Formula; Space group; Functional; Result
tetragonal ordered Hf0.5Zr0.5IrAs; P-4m2, no. 115; GGA-PBEsol; "elastic stiffness constant C44 72.74 GPa; isotropic Poisson ratio (VRH) 0.336; aggregate compressional wave velocity VP 4.651 km/s; polycrystalline transverse sound velocity 2.312 km/s; θD from elastic constants 291.0 K"
cubic WFeCoSi; F-43m, no. 216; HSE; "elastic stiffness constant C44 132.6 GPa; largest atomic spin magnetic moment 1.822 μ_B; isotropic Poisson ratio (VRH) 0.324; aggregate compressional wave velocity VP 5.791 km/s; polycrystalline transverse sound velocity 2.953 km/s; θD from elastic constants 428.9 K"